DFT results

DFT-r2SCAN gives N on O's site next to Ti on Hf's site in HfZrO4 in Pc (an ordered alloy, in its lowest form at each charge) (remark: not checked against measurements) a relaxation volume in charge state +1 with the Fermi level at the valence band maximum of -0.8 Å³, a defect relaxation volume in charge state +1 at E<sub>F</sub> = E<sub>CBM</sub> of 1.3 Å³, a linear strain dependence of the formation energy under in-plane biaxial tension on (001), defect charge +1, Fermi level pinned at the valence band edge of 54 meV/% and a first derivative of the defect formation energy with respect to tensile strain, [100] uniaxial stress, q = +1, Fermi level pinned at the top of the valence band of 47 meV/%. r2SCAN molecular dynamics predicts that the recoil ejection of F from the surface of originally bare monoclinic HfO<sub>2</sub>(-111) to which HF has been added at 0.8 per nm² (kick along the outward normal to the F atom, which has 2 F-Hf bonds to the surface and lies 0.81 Å below the highest atom, 1.31 nm² cell at 0 K, one trajectory after a recoil of 8.47 eV) (remark: the fragment may still share charge with the slab where its flight was stopped) has a force pulling the F atom back toward the surface at 54.76 fs of 0.56 eV/Å. r2SCAN-D4//ωB97X-D3(BJ) gives the gas-phase reaction MoH2Cp2 + Si(NH2)4 → MoH(NHSi(NH2)3)Cp2 + H2 (second reactant: a molecular model of an amino group; surface modeled: silicon nitride) (remark: not checked against measurements) a heat of reaction ΔH at 298 K of 50.9 kJ mol⁻¹. HSE06 on r2SCAN+rVV10 geometries gives calcium-doped cubic rocksalt AlN (12.5% of cation sites) with a compensating nitrogen deficiency of 4.17% of the N sites (stress-free, one quasi-random Al42Ca6N46 cell) (remark: the same calculation in r2SCAN+rVV10 missed its lab check) an energy difference from the wurtzite phase, E − E<sub>wurtzite</sub> of 296.4 meV per formula unit. HSE06 (partly with r2SCAN force constants) + T-matrix and Boltzmann transport gives substitutional potassium on the zinc site in wurtzite zinc oxide (charge -1, no free-carrier scattering, 1e20 defects/cm³, averaged over directions) (remark: the same calculation in r2SCAN missed its lab check on dopants that give free carriers; the defect's scattering is probably a little low) a lattice thermal conductivity κ<sub>L</sub> at room temperature including only the force-constant perturbation of the defect of 32.3 W/mK. DFT-PBEsol predicts that an α-In<sub>2</sub>Se<sub>3</sub>-type Ga<sub>2</sub>SSe<sub>2</sub> monolayer ordered S-Ga-Se-Ga-Se upward (the polar form is the one with its fourfold metal below, in a form with sixfold metals and the middle anion centred (AbCaB), on its own relaxed lattice) (remark: not checked against measurements) has an E − E<sub>polar</sub> of 242.92 meV per 5-atom cell. r2SCAN ΔSCF on r2SCAN+rVV10 geometries gives a Ga atom (in C2H6Ga; bonded to 2 C, and to Si of the surface) of the adsorbed product of the step Si-H* + GaMe3 → Si-GaMe2* + CH4 on (2×1)-reconstructed Si<sub>0.5</sub>Ge<sub>0.5</sub>(100) with each dimer atom capped by a single H (coverage 0.82 per nm²) (remark: not checked against measurements; one random arrangement of the alloy; the product may have lower forms) a Ga 2p3/2 core-level shift with respect to Ga bound to 3 C in gaseous Ga(CH3)3 of -1.44 eV, an initial-state Ga 2p3/2 chemical shift relative to Ga bonded to 3 C in gaseous trimethylgallium (GaMe3) of 0.81 eV and a screening contribution to the Ga 2p3/2 binding-energy shift relative to gas-phase TMGa (Ga bonded to 3 C) of -2.25 eV. B3LYP-D4/C-PCM gives the first transition state in the aqueous oxidation of the Si-Si bond of SiH(SiH3)(OH)-SiH3 (a cluster model of silicon) by H2O2 with HCl (3 further explicit waters, etchant at 1 mol/L, its parts already together, multistep oxidation; at this point: Si-O forms and 2 H transfers) a Si–Si_LG distance (LG: leaving group) of 2.344 Å, an unsigned wavenumber of the imaginary mode of 460 cm⁻¹, a r(Si–O, forming) of 1.911 Å and a ∠(forming bond, bond to LG) of 95 degrees. r2SCAN+rVV10 gives a 3-atom Sb cluster on bare distorted cubic TaN(100) (lowest form found, unreacted with the surface) (remark: this method missed its lab check; the slab's magnetism may be an artefact; a soft, vacancy-free slab, unlike the real crystal) an average adatom–adatom binding energy per atom of the cluster, isolated-adatom reference (positive = attractive) of 0.31 eV and an E_(N−1) + E<sub>1</sub> − E<sub>N</sub> (adsorbed clusters and isolated adatom) of 0.32 eV. ωB97M-V//ωB97X-D3(BJ) predicts that the gas-phase dissociation NiMe2(tmeda)⁺ → NiMe2⁺ + tmeda (tmeda: tetramethylethylenediamine) (remark: not checked against measurements) has an energy change on dissociation at 0 K of 3.69 eV. r2SCAN+rVV10//rev-vdW-DF2 predicts that the reaction Sc(cyclo[CCHCHCHCH])CpCl* → ScCpCl* + cyclo[CCHCHCHCH]* on Sc/Si-terminated ScSi(010) (axes c < a < b) (remark: the same calculation in rev-vdW-DF2 missed its lab check; the saddle has no imaginary mode on a rigid slab; DFT didn't follow the whole path) has an intrinsic activation energy of the surface step, from the adsorbed reactant of 1.41 eV. r2SCAN+rVV10 gives the reaction O-Ni(C5H5)* + H2O + H2O → O-Ni(OH)* + CpH + H2O (co-reactant's ligand exchange; following O-H* + NiCp2 → O-Ni(C5H5)* + CpH; the grafted Ni is bonded to one O of the surface) on α-cristobalite SiO<sub>2</sub>(101) surface with a single-silanol density of 4.9 nm⁻² (1.63 nm² cell) a ZPE shift of the forward reaction barrier, from the adsorbed state of -0.12 eV, a zero-point vibrational contribution to the energy of the activated complex, relative to the separated reactants of 0.11 eV, a zero-point correction to the co-adsorption energy of both molecules before reaction of 0.23 eV and a zero-point energy correction to the reaction energy from the separated reactants to the separated products of 0.04 eV. optB88-vdW//rev-vdW-DF2 gives CH<sub>2</sub> adsorbate on the Si-terminated (011) surface of IrSi (axis setting b < a < c) precovered with 7.6 Si atoms per nm² (1.57 nm² cell) (remark: the same calculation in rev-vdW-DF2 missed its lab check on clean surfaces) a formation energy w.r.t. CH<sub>4</sub>(g) + H<sub>2</sub>(g) of -0.24 eV and an E<sub>ads</sub> − E<sub>ads</sub>(clean surface), positive if weaker of -1.05 eV. r2SCAN+rVV10 predicts that monolayer HfSe2 on a polar monolayer of α-In2Se3-type In2Te3 (2×2 on √3×√3 cells, rotated by 30°, the polar layer strained to fit, the polar layer's dipole away from HfSe2, which lies on its sixfold side) (remark: not checked against measurements) has a valence band maximum relative to the vacuum above (at 0.43 of the way from Γ to K in the supercell's folded zone) of -5.868 eV, a projected weight of the highest-energy valence band state on layer 1 from the bottom of 100 %, a projected weight of the highest-energy valence band state on layer 2 from the bottom of 0.00 %, a conduction band minimum at the supercell Γ point relative to the vacuum level above of -4.992 eV, a layer-resolved CBM weight (layer 1, numbered bottom to top) of 1 % and a layer-resolved CBM weight (layer 2, numbered bottom to top) of 99 %. r2SCAN-D4//ωB97X-D3(BJ) gives the metathesis reaction PtHCl(CO)<sub>2</sub> + SiH<sub>4</sub> → PtH<sub>2</sub>(CO)<sub>2</sub> + SiH<sub>3</sub>Cl in the gas phase (remark: not checked against measurements) a 298 K enthalpy of the transition structure for elementary step 2 of 2 on the singlet PES relative to infinitely separated reactants of 76.3 kJ mol⁻¹. transition-state theory on r2SCAN+rVV10 gives the reaction Si-O + CH3OH → Si-OCH3 + H-O of one molecule with one Si-O bond in non-crystalline Si<sub>2</sub>N<sub>2</sub>O (at one 1.63 Å bond picked for a low transition state, with the attacked Si bonded to 3 O and 1 N, and the leaving O to 2 Si at an angle of 122° to the bond) (remark: not checked against measurements; a learned potential made the glass; may be several orders of magnitude too high; the attacked bond doesn't fully break; no tunnelling or back reaction) a base-10 logarithm of the unimolecular rate constant in s⁻¹ for reaction of the pre-reactive complex at 25 °C of 5.4 and a log10 of the rate in s⁻¹, normalized per bond, at the equilibrium gas loading for 1 bar and 25 °C of 5.2. DD-r2SCAN predicts that the complex formed by substitutional zinc on the indium site and substitutional nitrogen on the oxygen site in cubic indium oxide (in its lowest form at each charge) (remark: not checked against measurements) has a relaxation volume in charge state +4 with the Fermi level at the valence band maximum of 15.6 Å³, a defect relaxation volume in charge state +4 at E<sub>F</sub> = E<sub>CBM</sub> of 38.3 Å³, a (dE_f/dε_∥)_min over orientations, (001) biaxial strain, tension positive, q = +4, E<sub>F</sub> = E<sub>VBM</sub> of -198 meV/%, a (dE_f/dε_∥)_max over orientations, (001) biaxial strain, tension positive, q = +4, E<sub>F</sub> = E<sub>VBM</sub> of -141 meV/%, a strain sensitivity of the defect formation energy under [110] uniaxial tensile stress, signed minimum over orientations (q = +4, Fermi level at VBM) of -90 meV/% and a strain coefficient of the formation energy (tension positive) for uniaxial loading along [110] with free lateral relaxation, most positive over orientations, charge +4, Fermi level at E<sub>V</sub> of -22 meV/%. DFT-r2SCAN predicts that a Zn atom (bonded to 3 O and 1 H; to 4 O without the defect; 1.74 Å from the defect) at an O vacancy holding one H (charge -1; as H on metal; the missing O was bonded to 1 Ga and 3 Zn; nearest metals Ga at 1.6 Å, Zn at 1.7 Å, Zn at 2.1 Å, Zn at 2.2 Å and Zn at 3.0 Å) in amorphous gallium-zinc oxide (1:5 Ga:Zn) (remark: not checked against measurements; a learned potential made the glass; it may ionize in a larger cell; metals trap two of the electrons, and in HSE06 such forms are almost never as stable as charge +1; without the cell's charged background, about 0.2 eV higher per unit of positive charge; with the core hole its sign may differ) has an initial-state Zn 1s core-level shift (CLS) from the mean Zn binding energy in the defect-free film of 0.49 eV and an initial-state contribution to the Zn 1s binding energy shift, referenced to the same atom with no defect present of 0.34 eV. PBEsol (partly with r2SCAN force constants) + T-matrix and Boltzmann transport gives P on Zn's site in zinc-blende ZnSe in F-43m (charge +1, no free-carrier scattering) (remark: the same calculation in r2SCAN missed its lab check on dopants that give free carriers; the defect's scattering is probably a little low; from a small supercell, whose images affect the defect strongly) a lattice thermal conductivity (LTC) with 1 × 10^17 defects/cm^3 at room temperature of 18.1 W/mK, a κ<sub>L</sub> at room temperature with 1 × 10¹⁸ defects/cm³ of 17.4 W/mK, a k<sub>L</sub> (300 K, defect conc. 1e19 cm⁻³) of 14.4 W/mK, a lattice thermal conductivity at room temperature for a defect concentration of 1 × 10²⁰ cm⁻³ of 8.71 W/mK and a phonon thermal conductivity at room temperature and a defect density of 1 × 10²¹ cm⁻³ of 3.44 W/mK. LC-ωPBE-D3(BJ)/SMD//B3LYP-D4 predicts that aqueous-phase scission of the silicon–germanium bond in Si(OH)<sub>3</sub>-Ge(SiH<sub>3</sub>)<sub>3</sub> (a molecular model for SiGe) by the HF<sub>2</sub>⁻ ion (3 further explicit waters, etchant at 1 mol/L, associative path) (remark: this method missed its lab check; in ωB97M-V/SMD it lies below a neighboring minimum, so is no barrier from that side) has a ΔG‡(TS2) with respect to the separated reactants for Si–Ge bond scission at 25 °C of 44.7 kJ mol⁻¹. DFT-r2SCAN gives an extra Mo atom in amorphous Hf2Si2O5N2 (Fermi level at mid-gap) (remark: not checked against measurements; a learned potential made the glass) an energetically favoured charge state of 2 e. ωB97M-V/SMD//B3LYP-D4 predicts that Si–Cl bond rupture by F⁻(aq) in the post-halogen-etch silicon model cluster SiH(SiH<sub>3</sub>)<sub>2</sub>–Cl (3 further explicit waters, etchant at 1 mol/L, associative path) (remark: this method missed its lab check; rough, as its top isn't a saddle) has a gas-phase electronic term ΔE‡_gas of the Gibbs energy of activation at 25 °C of -57.6 kJ mol⁻¹, a continuum solvation contribution to the Gibbs energy of activation at 25 °C of 26.8 kJ mol⁻¹, a vibrational zero-point term in the activation Gibbs energy at T = 25 °C of 9.1 kJ mol⁻¹, a thermal correction to ΔH‡ at 25 °C (ZPE not included) of 1.8 kJ mol⁻¹ and a −TΔ‡S (25 °C) of 51.2 kJ mol⁻¹. ωB97M-V//PBE0-D3(BJ) gives the gas-phase reaction WCl4 + NH3 → WCl3(NH2) + HCl (remark: not checked against measurements) a Gibbs free energy of reaction at 500 K and 1 bar of 32 kJ mol⁻¹ and a Gibbs free energy of reaction at 700 K and 1 bar of 28 kJ mol⁻¹. LAK on r2SCAN geometries gives an O atom (bonded to 3 Ga; 2.92 Å from the defect) at interstitial H (charge +1; as a hydroxyl; nearest metals Ga at 2.5 Å, Ga at 2.6 Å, In at 2.8 Å, Ga at 2.8 Å and Ga at 2.8 Å) in amorphous In-Ga oxide (In:Ga = 1:5) (remark: such values missed their lab check; a learned potential made the glass; includes a lasting rearrangement of the glass) a ¹⁷O quadrupole coupling constant (C_Q) of 5.23 MHz. DFT-r2SCAN gives Cu (fcc) sigma-9 (114)[1-10] symmetric tilt boundary containing Si (substituting for Cu 3.0 Å from the boundary plane, one solute atom per 1.08 nm²) (remark: this method missed its lab check) a solute binding energy relative to a substitutional site in bulk Cu, negative if bound of -0.05 eV. harmonic transition-state theory on optB88-vdW//rev-vdW-DF2 gives the surface reaction Al(CH<sub>3</sub>)<sub>3</sub>(ad) → Al(CH<sub>3</sub>)<sub>2</sub>(ad) + CH<sub>3</sub>(ad) on Al-terminated Al<sub>3</sub>Ta(110) after deposition of 17.2 Al atoms/nm² (1.4 nm² cell) (remark: the same calculation in rev-vdW-DF2 missed its lab check on clean surfaces' barriers; the surface itself rearranges) a decadic logarithm of the forward rate coefficient in s⁻¹ at 200 °C of 10.7, a decadic logarithm of the forward rate coefficient in s⁻¹ at 300 °C of 11.0, a decadic logarithm of the forward rate coefficient in s⁻¹ at 400 °C of 11.2, a log10 of the reverse rate constant in s⁻¹ at 300 °C, per site at unit coverages of 11.4 and a log10 of the reactive sticking coefficient at 300 °C of -0.1. r2SCAN+rVV10 predicts that silicon dangling bond with two Si neighbors and one O neighbor, near the interface between Si(001) and HfSiO<sub>4</sub> (0.6 Å into the Si from interface 2, the lower (001) face of Si against HfSiO4, total charge 0, reaction: Si-Cl + H2O → Si-OH + HCl) (remark: one path at one site in one model; more than one step, with one saddle converged; not checked against measurements) has a TS energy vs. isolated neutral passivated site + H<sub>2</sub>O(g) of 0.39 eV. DFT-PBEsol predicts that amorphous Ru72W18N10 (melt-quenched) (remark: a learned potential made the glass) has a gravimetric density of 13.3 g/cm3. DD-r2SCAN predicts that substitutional beryllium on the aluminum site in corundum (alumina) (net spin 3 μB at charge +2 and 2 μB at charge +1) (remark: the spin is unsure; the carrier changes its orbital on the way; such barriers missed their lab check, and real ones can be far lower) has a classical hole capture barrier at charge +1 from the configuration coordinate diagram of 0.00 eV and a nonradiative hole capture barrier in the Marcus approximation, charge state +1 before capture of 0.00 eV. DD-PBE0 on HSE06 geometries gives substitutional rhodium on the silicon site in zinc-blende silicon carbide (3C polytype, charge 0, spin 1/2, about C3v symmetry, nucleus: Si with 4 C at 1.86 to 1.89 Å, 3.1 Å from the atom with the most spin, mean of 3 alike) an integrated spin magnetization in the atom's Voronoi volume of 0.011 electrons. LAK on r2SCAN geometries gives an O atom (bonded to 4 Zn; 3.97 Å from the defect) at interstitial H (charge -1; as H on metal; nearest metals Zn at 1.7 Å, Zn at 1.8 Å, Ga at 3.0 Å, Ga at 3.1 Å and Ga at 3.1 Å) in amorphous gallium-zinc oxide (1:1 Ga:Zn) (remark: such values missed their lab check; a learned potential made the glass; usually not the lowest form at this charge) a ¹⁷O quadrupole coupling constant (C_Q) of -2.36 MHz. RPBE gives one adsorbed Cr atom on the bare (100) surface of TaC (remark: the same calculation in r2SCAN+rVV10 missed its lab check on metal adatoms) an E<sub>ad</sub>, free-atom reference (negative for exothermic adsorption) of -1.595 eV.